First-principles data

At the PBE level, MgSi3 [P-6m2] shows a formation energy from the elements of 0.38 eV atom⁻¹. According to rev-vdW-DF2, Ge₂BiSbS₅ [R3m, No. 160] has a formation energy from the elements of -0.35 eV atom⁻¹. At the PBE level, ordered Hf₀.₇₅Ti₀.₂₅S₂ [Pmm2, No. 25] shows a formation energy from the elements of -1.40 eV atom⁻¹. At the r²SCAN level, CdB₄Ge [Pmmm, No. 47] shows a formation energy from the elements of 0.59 eV atom⁻¹. According to rSCAN, MgIn2GeO6 [P-6m2] (remark: doubtful: it includes the strain energy of another functional's geometry) has a formation energy from the elements of -1.95 eV atom⁻¹. According to PBEsol, the yttrium rhenium silicide YReSi [P4/nmm, No. 129] has a formation energy from the elements of -0.53 eV atom⁻¹. According to SevenNet-0 (machine-learned potential), the Nb-Mo compound NbMo₃ [P1̄, No. 2] has a formation energy from the elements of -0.13 eV atom⁻¹. According to PET-OMat-S (machine-learned potential), ordered PtGe₀.₅Si₀.₅ [Cm, No. 8] has a formation energy from the elements of -0.56 eV atom⁻¹.